Computed values

Formula & Symmetry & Case & Method & Interatomic distance d_Na–O from the defect Na, averaged over 6 adjacent O atoms [angstrom] \\
\hline
bixbyite In$_{2}$O$_{3}$ & Ia$\bar{3}$, cubic & Na substituting for In, defect charge -2, S$_{6}$ point symmetry & HSE06 at r2SCAN's lattice & 2.353 \\